Computed values

With r²SCAN with semicore states, we obtain for an O atom (bonded to 2 In and 1 Zn at 2.03 to 2.13 Å) in low-density amorphous InGaZnO₄ (4.75 g/cm³) (defect-free, quenched sample 5) (remark: such values missed their lab check; a learned potential made the glass) a ¹⁷O QCC (C_Q) of 3.98 MHz.